## titanium silver telluride (Ti$_3$AgTe$_6$) (R$\bar{3}$, no. 148), (11$\bar{2}$0)-oriented surface, 9.8 Å film
DFT-r2SCAN results
density of states N(E) averaged over approximately E$_F$ ± 0.2 eV: 0.497 states/eV per atom

## TiMo$_2$ intermetallic (I4/mmm, no. 139)
r2SCAN+SOC results
density of states N(E) averaged over approximately E$_F$ ± 0.2 eV: 0.787 states/eV per atom
average band velocity magnitude at E$_F$: 4.818 10⁵ m/s